Simulation summary

SrPdCuGe2 (I-4m2), (100) surface, 8.6 Å film | HSE12 (remark: doubtful: it includes the strain energy of another functional's geometry) | surface energy γ 1.02 J/m^2
CaSiN2 (I-42d), (110) surface, 5.5 Å film | r2SCAN meta-GGA | calculated band gap 2.75 eV; vs experimental value: bulk CaSiN2 (orthorhombic, Pbca): optical gap 4.16 eV (approximate value, diffuse reflection spectrum)
NiVO4 (C2/c) | PBEsol+DMFT | largest long-lived d-shell local moment in the paramagnetic state 0.934 μB | largest instantaneous d-shell magnetic moment 1.455 μB
Sn4Cd3HgSe8 (R3m) | DFT-LDA | calculated band gap 0.60 eV
NbZr2 (P4/nmm), neutral V(Zr) center (13-fold site), supercell of 24 atoms | DFT (PBEsol) | density of states within about 0.4 eV of the Fermi energy 1.426 states/eV per atom
LaO2Y (R-3m), Hf(Y) center, 1/7 substitution | HSE06 hybrid DFT | calculated E_LUMO − E_HOMO 0.000 eV
MgPb3S2Se2 (11-20) (R3m), slab thickness = 6.2 Å | r2SCAN meta-GGA | electron affinity (EA) 3.84 eV
MgTe2Zn (Pmn21) | DFT (PBEsol) | Hill-averaged shear modulus G_H 16.35 GPa | aggregate Young's modulus Y (VRH) 43.49 GPa | isotropic Poisson ratio (VRH) 0.330 | longitudinal wave speed c_L in a polycrystal 3.713 km s⁻¹ | transverse elastic wave velocity in the polycrystal 1.869 km s⁻¹ | Θ_D (elastic) 199.5 K
LuSc3Nb4Si4 (I4mm) | r2SCAN-L | density of states within about 0.4 eV of the Fermi energy 0.755 states/eV per atom
Ti3W3Al2 (R32), Ta substituting for W, 1 in 12 | r2SCAN meta-GGA | density of states within about 0.4 eV of the Fermi energy 0.992 states/eV per atom
YScCu (P4/nmm), (101) surface, 11.1 Å film | r2SCAN meta-GGA | density of states within about 0.2 eV of the Fermi energy 1.049 states/eV per atom
HgZn3STe3 (P3m1), (11-20) surface, 4.2 Å film | SevenNet-0 (machine-learned potential) | surface energy γ 0.06 J/m^2
Cd2SnSe4 (I-4) | r2SCAN meta-GGA | unit-cell edge length a 5.863 Å | cell length c 11.82 Å
rock-salt magnesium selenide, Sn(Se) center, 1/27 substitution | DFT (PBEsol) | total spin magnetic moment of the cell 2 μB | largest atomic spin magnetic moment 0.571 μB
AsMgPd2 (0 0 1) (Pnma), slab thickness = 14.0 Å | HSE06 hybrid DFT | workfunction 4.57 eV
O4Pb3Sr (Cmmm) | r2SCAN meta-GGA | bulk modulus 98 GPa